DFT results

* o-hafnium(IV) oxide (Pca2$_{1}$, orthorhombic), H interstitial (H$_{i}$), charge 0, spin 1/2, about C1 symmetry, nucleus: Hf with 7 O at 2.05 to 2.22 Å, 4.6 Å from the atom with the most spin: DD-PBE0 on HSE06 geometries (remark: hardly checked against measurements for such a metal; this charge is never the stable one; the electron may be partly the host's own; the orbital term is left out, and may be large; the isotropic part lacks core polarization) A$_{iso}$(¹⁷⁷Hf) 29.9 MHz, ¹⁷⁷Hf anisotropic hyperfine parameter b (A∥ = a + 2b) 1.00 MHz